GGA-PBEsol predicts that TiO₂ (anatase, 8 f.u.) with 2 of the Ti sites occupied by Ga and 1 of the O sites vacant (most stable ordering identified (C2/m), optimized at zero stress) (remark: not checked against measurements; the anatase cell is probably only metastable) has a lowest zone-center optical phonon frequency of the 23-atom cell without LO-TO splitting of 59 cm⁻¹ and an ω_max(Γ) (optical modes, 23-atom cell, no LO-TO splitting) of 918 cm⁻¹.
HISS predicts that a Ge dangling bond (backed by three Ge) with added H near the interface of nitrided GeO2 on Ge(001) (0.9 Å into the Ge from interface 1) (remark: one site in one model; a lower structure may be missing; not checked against measurements) has a binding energy E_b referenced to an isolated H atom, positive for a bound state, with the defect charge unchanged at 0 of 3.15 eV, a dissociation energy to release a free H atom with the Fermi level at the VBM of Ge (positive if bound) of 3.15 eV, a BE relative to gas-phase atomic H (E_F = (E_C + E_V)/2 of Ge, positive = favorable binding) of 2.95 eV and a hydrogen binding energy referenced to the free atom for a Fermi level at the germanium conduction band edge (positive when bound) of 2.49 eV.
optB88-vdW on rev-vdW-DF2 geometries gives an ordered monolayer of the phosphonic acid C11H25O4P (R-PO(OH)2 → RPO3H* + ½ H2, R = 11-hydroxyundecyl) on bare W(110) (4.04 molecules per nm², 2 per cell) (remark: this kind of calculation missed its lab check; such changes were mostly too negative; noisy by about 0.05 eV) a work function shift ΔΦ on coating of -3.05 eV.
r²SCAN predicts that an O atom (bonded to 1 In, 1 Ga and 2 Zn at 1.84 to 2.38 Å) (the higher in coupling of 2 such) in In-Ga-Zn oxide (amorphous, 1:1:4 metal atomic ratio) (quenched structure 2, no defects) (remark: such values missed their lab check; a learned potential made the glass) has a ¹⁷O quadrupolar coupling constant C_Q of 3.48 MHz and an EFG asymmetry parameter η of 0.16.
ωB97X-D3(BJ) predicts that gaseous MoO2(Me-amd)2⁺ (doublet, cation of: bis(N,N'-dimethylacetamidinato)dioxomolybdenum) has a maximum Hirshfeld spin population ρ_s(O) of 0.01, a lowest Hirshfeld spin population on one N,N'-dimethylacetamidinato ligand of 0.01 and a highest Hirshfeld spin population on one N,N'-dimethylacetamidinato ligand of 0.98.
r²SCAN+rVV10 gives Pd lattice-matched in-plane to an Au(111) substrate (2-ML overlayer) a work function, φ of 5.19 eV, a minimum first-layer–substrate Au distance of 2.79 angstrom, a Bader charge q per atom, first atomic layer of 0.06 e, a surface-layer spin moment per atom, magnitude, from Hirshfeld analysis of 0.38 μ_B and an ε_d − E_F (top layer) of -1.61 eV.
PBE0-D3(BJ)//ωB97X-D3(BJ) gives the gas-phase dissociative electron attachment e⁻ + Hdmae → CH2NMe2 + CH2OH⁻ (parent molecule: 2-dimethylaminoethanol) (remark: not checked against measurements) a thermodynamic threshold energy at 0 K of 3.62 eV.
ωB97X-D3(BJ) gives gaseous NiH⁺ (triplet, cation of: nickel monohydride) a zero-point energy correction of 0.121 eV and an ω_harm of 1952 cm⁻¹.
rev-vdW-DF2 gives the reaction CH3C(O)O* + O* → CH2C(O)O* + OH* on Ni(111) (remark: not checked against measurements) a ΔE_r (each adsorbed species calculated separately) of 0.79 eV.
r²SCAN+rVV10 predicts that a zero-bias junction of w-Al₀.₇₅Sc₀.₂₅N(0001) with Ta-terminated TaC(111) on both sides (t_FE = 8 cation layers, ordered alloy (minority-cation zigzag chains), B1-TaC strained to match the FE, single domain, abrupt electrode/FE interfaces) (remark: not checked against measurements) has a P_⊥(mid-film)/P_⊥(bulk) of 96 %.
TASK on r²SCAN+rVV10 geometries predicts that a short-circuited metal-ferroelectric-metal capacitor of P4mm BaTiO₃(001) with RuO₂-terminated SrRuO₃(001) as the metal (25 cation layers, BaO-terminated, cubic perovskite SrRuO₃ strained to match the film, abrupt interfaces, single domain) (remark: the same calculation in HSE06 missed its lab check; sensitive to spin; a band edge is near the Fermi level in r2SCAN+rVV10, so carriers may spill into the film) has an electron barrier height for polarization directed away from the interface of 1.36 eV, an electron SBH at the interface on the head side of the polarization vector of 0.34 eV, a hole SBH at the interface on the tail side of the polarization vector of 1.25 eV and a depth of the valence-band maximum below the electrode Fermi level (P toward the interface) of 2.27 eV.
HSE06 + Boltzmann transport with a constant relaxation time predicts that Cu5Sn2Te7 (space group C2) (r2SCAN structure, axes b < c < a) (remark: the same calculation in r2SCAN missed its lab check on Hall coefficients for a constant mean free path; without dispersion, so weakly bound layers or chains may lie too far apart) has an orientationally averaged weak-field ordinary Hall coefficient at 295 K of 18.6 ×10⁻¹⁰ m³/C.
rev-vdW-DF2 predicts that C₂H₂_ad → 2 CH_ad on Pt(111) (remark: this method missed its lab check; no saddle, as the path falls straight to the products) has a maximum energy along the proposed reaction path, relative to the adsorbed reactant of 0.93 eV and a highest energy on the proposed pathway, relative to the vapor-phase reactant of -1.77 eV.
HSE gives a magnesium interstitial defect in In₄AsP₃ (space group P-43m, no. 215) (ordered alloy) a shortest Mg–P bond length, q = +2 of 2.54 angstrom.
rev-vdW-DF2 gives CH₂C(CH)CH₂ on Ru(10-15) a net Bader charge of the adsorbate of -0.73 e, a work function shift on adsorption at 1 adsorbate per 1.35 nm² of -0.27 eV and a highest unscaled harmonic adsorbate frequency ω_max of 3058 cm⁻¹.
B3LYP-D4/C-PCM with no outer waters gives the uncharged aqueous species [La(HO₂)₃(H₂O)₃] (roughly tricapped trigonal prismatic, singlet, ligand bound by 3 O and 3 OH, protonated at coordinated O ×3; ligand, in any protonation state: peroxide) a r(O–H) for the most positive H of 0.970 angstrom, an E_ZPE of 306.9 kJ mol⁻¹ and a CN of La of 9.
PBE0-D3(BJ)//ωB97X-D3(BJ) gives the gas-phase dissociative electron attachment e⁻ + GeOI2 → GeI2⁻ + O (remark: not checked against measurements) a thermodynamic threshold energy at 0 K of 1.51 eV.
HSE06 on r²SCAN geometries predicts that diamond-cubic Ge (Fd-3m) with 3.12% of its atoms replaced by B (1.4×10²¹ cm⁻³) (periodic dopants in charge state q = 0, undoped lattice parameters from r2SCAN, w/o SOC, CB edge taken as E_c(L)) (remark: not checked against measurements) has a number of mobile holes per impurity atom of 1.
DD-r²SCAN + one-dimensional multiphonon theory with HSE06 coupling predicts that a rhodium-for-zinc substitution in wurtzite ZnO (spin magnetic moments of 1 and 2 μB in charge states +2 and +1, respectively) (remark: from an extrapolated curve; other routes probably dominate; such values missed their lab check badly, and real capture can be far faster) has a direct multiphonon electron capture cross-section at 300 K, charge state +2 of 6e-18 cm².
RPBE on r²SCAN geometries predicts that Ag on Rh's site at the top of the slip by 1/6[11-2] on (111) in Rh (space group Fm-3m) (remark: not checked against measurements) has a segregation energy at the site closest to the fault plane (negative = bound) of -0.181 eV.
transition-state theory on HSE06-D3(BJ)//r²SCAN+rVV10 predicts that tetrakis(tert-butoxo)hafnium adsorbed on a full inhibitor layer of bis(dimethylamino)dimethylsilane (bound by SiMe2(NMe2)2 + H* → SiC4H12N* + C2H7N; 2.1 per nm²) on a-SiO₂ with an OH site density of 4.1 sites/nm² (1.45 nm² supercell, gas pressure 10 Pa) (remark: not checked against measurements; crowded by its periodic images; one patch of a glass that a learned potential made; the slab has a lower form; with estimated vibrations) has a log10 of the fractional coverage of physisorbed or chemisorbed intact molecules in equilibrium with the gas at 250 °C, not counting reactions of -8.3.
rev-vdW-DF2 gives NH₃(ad) + Cl(ad) → NH₂(ad) + HCl(ad) on TiSi₂(021) (C49 phase, Si termination, a < c < b) (remark: this method missed its lab check) a transition-state energy relative to the separately adsorbed reactants of 1.10 eV.
HISS gives a platinum-for-gallium substitution in α-GaN (spin magnetic moments of 1 and 2 μB in charge states +2 and +1, respectively) (remark: such values missed their lab check) a vertical luminescence energy for conduction-band electron capture, initial defect charge +2 of 2.87 eV and a vertical excitation energy from the VBM to the defect level, initial charge state +2 of 1.19 eV.
r²SCAN+rVV10 gives the reaction C2H5S* → C2H4 + SH* at a full inhibitor layer of ethanethiol (bound by EtSH → C2H5S* + ½ H2; 6.1 per nm²) on bare (111) face of copper (1.48 nm² supercell) (remark: this method missed its lab check on layers' densities and losses) an activation energy barrier of 1.74 eV, a reaction energy to the adsorbed products of 1.11 eV, an E_rxn, separated final state of 1.35 eV and an energy of desorption of the volatile product of 0.24 eV.
transition-state theory on rev-vdW-DF2//r²SCAN+rVV10 predicts that the reaction Ru(dmbd)(CO)3 → Ru(CO)3* + dmbd* (Ru(dmbd)(CO)3 = tricarbonyl(2,3-dimethylbutadiene)ruthenium) at a full inhibitor layer of trimethoxy(propyl)silane (bound by Si(nPr)(OMe)3 → SiC5H13O2* + CH3O*; 1.7 per nm²), less one molecule per cell, on clean TiN(100) surface (1.78 nm² supercell, gas pressure 10 Pa) (remark: not checked against measurements; a by-product's leaving isn't counted; an unconfirmed saddle; its electronic state is in doubt; with estimated vibrations) has a lg(r_net / s⁻¹) per site, competing pathways excluded, T = 150 °C of -2.3, a lg(r_net / s⁻¹) per site, competing pathways excluded, T = 250 °C of -2.5 and a lg(r_net / s⁻¹) per site, competing pathways excluded, T = 350 °C of -2.7.
r²SCAN on HSE06 geometries gives an iron-for-hafnium substitution in baddeleyite-type HfO₂ (charge -2, spin 2, about C1 symmetry, nucleus: O with 2 Hf at 1.98 to 2.05 Å and 1 Fe at 2.09 Å, 2.09 Å from the atom with the most spin) (remark: in a test radical the isotropic part was over 25% off the all-electron value) a ¹⁷O isotropic hyperfine coupling constant of -11.4 MHz and an anisotropic ¹⁷O hyperfine coupling constant b (A∥ = a + 2b) of -1.63 MHz.
RPBE ΔSCF on r²SCAN+rVV10 geometries predicts that an O atom (bonded to C, and to Ru of the surface; one of 2 alike) of intact adsorbed Co(CO)3(NO) on clean RuAl(110) surface (adsorbate coverage of 1.00 per nm²) (remark: its lab check passed, but had no case like this; at best metastable, as a reacted form is lower) has an O 1s binding energy (referenced to the Fermi level, calibrated to one measured line) of 530.88 eV.
transition-state theory on ωB97M-V//r²SCAN+rVV10 predicts that the ligand transfer O* + Hacac → O-H* + acac*, which hands acac to a top Ti atom (originally bonded to 5 O) on unmodified anatase TiO₂(101) (1.55 nm² surface cell) (remark: not checked against measurements; a lower path may exist) has a log10 k (k in s⁻¹) at 150 °C, starting from the adsorbed state of 8.1, a log10 k (k in s⁻¹) at 250 °C, starting from the adsorbed state of 9.1 and a log10 k (k in s⁻¹) at 350 °C, starting from the adsorbed state of 9.7.
B2GP-PLYP-D3(BJ)//ωB97X-D3(BJ) predicts that the gas-phase dissociative electron attachment e⁻ + BCl2(OPh) → BCl(OPh) + Cl⁻ (remark: not checked against measurements) has a thermodynamic threshold energy at 0 K of 1.57 eV.
r²SCAN on HSE06 geometries gives an aluminum interstitial defect in diamond cubic Si (charge +2, spin 1/2, about Td symmetry, nucleus: Si with 4 Si at 2.35 to 2.36 Å, 9.73 Å from the atom with the most spin, mean of 12 alike) (remark: the isotropic part lacks core polarization) an isotropic hyperfine constant a(²⁹Si) of -2.69 MHz and an anisotropic HF interaction constant b for ²⁹Si (defined by A∥ = a + 2b) of -0.31 MHz.
HSE06 on r²SCAN geometries predicts that an O atom (bonded to 3 Ga; 2.70 Å from the defect) at interstitial H (charge +1; as a hydroxyl; nearest metals Ga at 2.5 Å, Zn at 2.7 Å, In at 2.8 Å, Ga at 3.4 Å and Ga at 3.4 Å) in amorphous In-Ga-Zn oxide (In:Ga:Zn = 1:3:2) (remark: such values missed their lab check; a learned potential made the glass) has a ¹⁷O quadrupolar coupling constant C_Q of 6.33 MHz.
r²SCAN predicts that a chlorine interstitial defect in Ta₂N (space group P-31m, no. 162) (alternative low-energy configuration, Cl coordinated to 6 Ta and 8 N, 2.16 Å from the closest Ta site of the defect-free lattice) has a lowest of the three local vibrational mode energies of Cl (host atoms fixed) of 38 meV, a Cl LVM energy (middle of 3 modes, fixed host) of 38 meV and a ħω_max of the three Cl modes (fixed host) of 48 meV.